First-principles data

According to HSE06, wurtzite GaN with Zn on 4.17% of the cation sites and Hf on 4.17% of the cation sites (stress-free, one quasi-random Ga44Zn2Hf2N48 cell) (remark: this method missed its lab check) has a calculated energy band gap (counting any defect levels) of 3.08 eV.
According to r²SCAN+rVV10, Pbca Hf0.5Zr0.5O2 with 6.25% Si cation-site substitution and 3.12% uncompensated O-site vacancies (zero external stress, random alloy modelled by one Hf15Zr15Si2O62 SQS) (remark: not checked against measurements) has a calculated energy band gap (counting any defect levels) of 1.73 eV.
At the LDA level, zinc- and tantalum-codoped wurtzite GaN, with 33.3% and 16.7% of cation sites occupied, respectively (zero external stress, random alloy modelled by one Ga24Zn16Ta8N48 SQS) (remark: the same calculation in HSE06 missed its lab check) shows a calculated energy band gap (counting any defect levels) of 0.99 eV.
At the r²SCAN level, strontium- and zirconium-codoped wurtzite GaN, with 25% and 25% of cation sites occupied, respectively (zero external stress, random alloy modelled by one Ga24Sr12Zr12N48 SQS) (remark: the same calculation in HSE06 missed its lab check) shows a calculated energy band gap (counting any defect levels) of 1.57 eV.
At the HSE06 on r²SCAN+rVV10 geometries level, zinc blende Al0.75Sc0.25N with Ca on 12.5% of the cation sites and compensating vacancies on 4.17% of the N sites (stress-free, one quasi-random Al30Sc12Ca6N46 cell) (remark: this method missed its lab check) shows a calculated energy band gap (counting any defect levels) of 2.59 eV.
At the r²SCAN level, wurtzite-structure AlN with 41.7% of its cation sites occupied by Sc ((0001) epitaxial film, -2% biaxial strain, alloy modeled by one Al28Sc20N48 SQS) (remark: the same calculation in HSE06 missed its lab check) shows a calculated energy band gap (counting any defect levels) of 3.81 eV.
According to HSE06 on r²SCAN+rVV10 geometries, AlN:Sc (50 cat%), layered hexagonal structure with the layers fixed flat (epitaxial constraint: wurtzite-phase (0001), biaxial strain -1%, single quasirandom configuration, Al24Sc24N48) (remark: this method missed its lab check) has a calculated energy band gap (counting any defect levels) of 2.00 eV.
According to GGA-PBEsol, HfO2 in the antipolar Pbca structure, dual-substituted on the cation sublattice with 12.5% Y and 12.5% Nb (zero external stress, random alloy modelled by one Hf24Y4Nb4O64 SQS) (remark: not checked against measurements) has a calculated energy band gap (counting any defect levels) of 2.93 eV.
At the DD-PBE0 on r²SCAN+rVV10 geometries level, a rutile TiO2/SiO2 (100) superlattice (sublayers of 5 and 1 cation planes, respectively, stress-free P2/m structure) (remark: not checked against measurements) shows a calculated energy band gap of 2.94 eV.
According to GGA-PBEsol, non-polar orthorhombic (Pbcn) HfO2 with Y on 6.25% of the cation sites, compensating vacancies on 1.56% of the O sites and uncompensated vacancies on 3.12% of the O sites (zero external stress, random alloy modelled by one Hf30Y2O61 SQS) (remark: not checked against measurements; an electronic state is unsure) has a calculated energy band gap (counting any defect levels) of 0.94 eV.
According to HSE06 on r²SCAN+rVV10 geometries, Hf0.5Zr0.5O2 in the antipolar Pbca structure, dual-substituted on the cation sublattice with 3.12% Gd and 3.12% Ta (zero external stress, random alloy modelled by one Hf15Zr15GdTaO64 SQS) (remark: not checked against measurements; 4f levels left out) has a calculated energy band gap (counting any defect levels) of 5.37 eV.
According to HSE06 on r²SCAN+rVV10 geometries, wurtzite ZnO with Mg on 33.3% of the cation sites ((0001) film at -3% biaxial strain, one quasi-random Zn32Mg16O48 cell, lowest unconstrained path found for polarization reversal in 48 formula units) has a calculated energy band gap (at the transition state) of 3.24 eV.